Calculated properties

According to PBEsol+DMFT, RbCrSe2 (space group R3m) has a largest lasting moment of a d shell in the paramagnet of 3.273 μB and a largest instantaneous moment of a d shell of 3.463 μB. According to PBEsol+DMFT, InVO2 (space group R-3m) has a largest lasting moment of a d shell in the paramagnet of 1.903 μB and a largest instantaneous moment of a d shell of 2.137 μB. At the PBEsol+DMFT level, CuAu-I-type MnPd shows a largest lasting moment of a d shell in the paramagnet of 3.967 μB and a largest instantaneous moment of a d shell of 4.050 μB. According to PBEsol+DMFT, YNiSiN (space group P4/nmm) (lattice parameters set to LaNiSiN values) has a largest lasting moment of a d shell in the paramagnet of 0.076 μB, a largest instantaneous moment of a d shell of 0.994 μB and a mass enhancement of the quasiparticles of 1.164. According to PBEsol+DMFT, CdMn2ZrO6 (space group R3) has a largest lasting moment of a d shell in the paramagnet of 4.788 μB and a largest instantaneous moment of a d shell of 4.809 μB. At the PBEsol+DMFT level, Ta4CoSi (space group I422) shows a largest lasting moment of a d shell in the paramagnet of 0.139 μB, a largest instantaneous moment of a d shell of 1.468 μB and a mass enhancement of the quasiparticles of 1.068. At the PBEsol+DMFT level, NiGaSn (space group F-43m) shows a largest lasting moment of a d shell in the paramagnet of 0.023 μB, a largest instantaneous moment of a d shell of 0.953 μB and a mass enhancement of the quasiparticles of 1.084. At the PBEsol+DMFT level, NiHfN2 (space group I41/amd) (remark: not the ground state) shows a largest lasting moment of a d shell in the paramagnet of 1.735 μB and a largest instantaneous moment of a d shell of 1.833 μB. At the PBEsol+DMFT level, KLiPdCl6 (space group P312) ((11-20)-plane biaxial strain: -2.4%) shows a largest lasting moment of a d shell in the paramagnet of 0.043 μB and a largest instantaneous moment of a d shell of 1.072 μB. At the PBEsol+DMFT level, trinickel silicide (space group P6_3/mmc) shows a largest lasting moment of a d shell in the paramagnet of 0.064 μB, a largest instantaneous moment of a d shell of 0.996 μB and a mass enhancement of the quasiparticles of 1.371. According to PBEsol+DMFT, YMn2SnSi (space group Cmcm) has a largest lasting moment of a d shell in the paramagnet of 3.161 μB and a largest instantaneous moment of a d shell of 3.402 μB. According to PBEsol+DMFT, NbPt3 (space group Pm-3m) has a largest lasting moment of a d shell in the paramagnet of 0.367 μB, a largest instantaneous moment of a d shell of 1.743 μB and a mass enhancement of the quasiparticles of 1.173.